1. AgVO3 (space group Cm): hybrid DFT (HSE06) theoretical smallest direct gap 3.543 eV
2. Cd2HgZnTe4 (space group No. 6): DFT (r2SCAN) average bond length from Cd to its 4 closest atoms 2.835 angstrom, average bond length from Hg to its 4 closest atoms 2.827 angstrom